DFT results

Compound & Space group & System & measured & Theory & Remark & Result \\
\hline
ordered Zr$_2$CTe$_{0.5}$Se$_{0.5}$(0001) & P$\bar{6}$m2 & half a plane of Te termination above Zr & - & DFT-r2SCAN & - & perpendicular relaxation of the outermost tellurium atoms away from the slab's central plane 0.03 angstrom \\
cubic BAs(110) & - & BAs termination above BAs, from the bulk band edges & - & DFT-HSE06 & - & ionisation energy 5.45 eV \\
calcite-type FeBO$_3$(10$\bar{1}$4) & - & O termination above FeBO, from the bulk band edges & - & r2SCAN+U & - & ionisation energy 7.78 eV \\
CdSnSCl2 & Cmcm & - & CdSnSCl2 (orthorhombic): density 4.491 g/cm³ (calculated from X-ray cell) & r2SCAN+rVV10 & - & energy above the convex hull 0.0 meV/atom; E$_{coh}$ per atom 3.17 eV per atom; density ρ 4.50 g/cm^3; spin-orbit-corrected formation energy per atom -1.068 eV per atom \\
YScO3 & Pnma & Sc vacancy & - & r2SCAN with HSE06 band edges & further charges may be stable & charge-state transition level (+/2-) referenced to the VBM 1.22 eV; charge-state transition level (+/2-) under the CBM 5.11 eV; charge-state transition level (2-/3-) referenced to the VBM 1.39 eV; charge-state transition level (2-/3-) under the CBM 4.94 eV \\
Cu3Au-type PtCu$_3$(100) & - & PtCu termination above 2 Cu & - & DFT-r2SCAN & - & work function 5.22 eV \\
Fe6GeSi & P4/mmm & (101) surface, ending in half a plane of Fe over 2 Fe and GeSi & - & DFT-r2SCAN & - & directionally averaged tensile surface stress 0.8 N/m \\
diopside-type CaMgGe$_2$O$_6$ & - & manganese dopant on a magnesium site, in the growth environment that most promotes this defect & - & r2SCAN with HSE06 band edges & - & energy of defect formation with the Fermi level at the gap centre -0.32 eV \\